Computed values

formula; case; functional; remark; result
clean 2×1-reconstructed Si(001) surface; band of the Si-H stretch of SiH bonded to B, two Si and Sn (one mode per cell) at the reacting site after the step BH3(g) → BH2* + H* (at the two atoms of one dimer (bare Si and bare Sn)), supercell cross-section 2.4 nm²; rev-vdW-DF2; the product may have lower forms; mean bond distance of the stretching bonds 1.519 Å
OH-terminated α-cristobalite SiO2(101) with 4.9 single Si-OH groups per nm²; "band of the O-H stretch of hydrogen-bonded OH bonded to Si (the lower in wavenumber of 2 such; one mode per cell) at the reacting site after the step O-H* + SiMe3(OMe) → O-SiMe2(OMe)* + CH4, supercell cross-section 1.6 nm²"; rev-vdW-DF2; the product may have lower forms; mean bond distance of the stretching bonds 0.992 Å
β-Si3N4(0001) with 6.0 NH2/nm² and 6.0 NH/nm²; band of the symmetric N-H stretch of weakly hydrogen-bonded NH2 bonded to Hf and Si (2 modes per cell) at the reacting site after the step N-HfCl3* + N2H4 → N-HfCl2(NHNH2)* + HCl (earlier: HfCl4 binds at N-H and loses Cl as HCl), supercell cross-section 1.5 nm²; rev-vdW-DF2; the product may have lower forms; mean bond distance of the stretching bonds 1.028 Å
hydroxylated (001) face of monoclinic-phase HfO2 with bridge-bonded OH at an areal density of 7.6 nm⁻²; "band of the O-H stretch of OH bonded to two Hf (one mode per cell) at the reacting site before the step O-H* + O-HfCl3* → (O)2HfCl2* + HCl (earlier: HfCl4 binds at O-H and loses Cl as HCl; one surface proton had also moved), supercell cross-section 1.1 nm²"; r2SCAN+rVV10; -; "mean bond distance of the stretching bonds 0.961 Å; longitudinal Cartesian force constant between the bonded atoms 50.1 eV/Å²"